Computed values

compound & space group & case & functional & DOS within ~0.2 eV of E$_F$ [states/eV per atom] \\
\hline
AlCu$_3$Ni$_4$ & I4/mmm, no. 139 & (1 0 0) face, d$_{slab}$ = 5.4 Å & PBEsol & 0.940 \\